Computed values

Within TASK, FrAu2CuTe2 in C2/m is found to have a computed direct gap Eg,dir of 1.865 eV.
Experiment gives SiC (3C, F-43m) a smallest direct gap of 6.0 eV (298 K). Within DD-RSH-CAM, 4H-SiC in P6₃mc, No. 186 is found to have a computed direct gap Eg,dir of 4.621 eV.
Within HSE06, Hg₃MgS₄ in P4̄3m, No. 215 is found to have a computed direct gap Eg,dir of 1.358 eV.
Within GFN1-xTB (tight binding), GeSi₇ in I4̄2m, No. 121 (under biaxial strain of +3% in the (001) plane, other dimensions fixed) is found to have a computed direct gap Eg,dir of 0.462 eV.
When ZnSe (cubic, F-43m) is measured, the band gap is 2.8 eV. Within HSE06, ZnSe in R3m is found to have a computed direct gap Eg,dir of 2.468 eV.
CsRbTe₂ in Pmc2₁, No. 26 was studied in r2SCAN, where its computed direct gap Eg,dir equals 1.344 eV.
Within HSE06, GePb₂Si₂C₄Sn in P1, No. 1 (uniaxially strained by -0.5% along [001]) is found to have a computed direct gap Eg,dir of 1.341 eV, a strain energy per atom of 0.283 meV per atom and a tension-positive uniaxial stress of -1.141 GPa.
Rb₄SSe in P4/mmm, No. 123 (keeping the K₄SSe lattice) was studied in PBEsol, where its computed direct gap Eg,dir equals 2.120 eV.